Simulation summary

[r²SCAN+rVV10] hydroxylated α-cristobalite SiO2(101) with 4.9 single silanols per nm², reaction O-H* + Mn(EtCp)2 → O-Mn(EtCp)* + EtCpH (first ligand exchange), 1.63 nm² cell: zero-point vibrational contribution to the activation energy out of the adsorbed precursor state = -0.19 eV